Simulation summary

We ran r2SCAN meta-GGA on Ga4AuPt (No. 123) and found that its calculated band gap is 0.00 eV. When ScTeCl (C2/m) is calculated with r²SCAN+rVV10, the wavenumber of the softest optical phonon is 63 cm⁻¹ and the highest zone-centre vibrational frequency including the LO shift is 305 cm⁻¹. We ran DD-r²SCANH on calcite-type ScBO3 and found that its Eg^dir − Eg (DD-r2SCANH) is 0.00 eV. When Au2Mo (No. 191) is calculated with r2SCAN meta-GGA, the V/N is 17.1 Å^3/atom.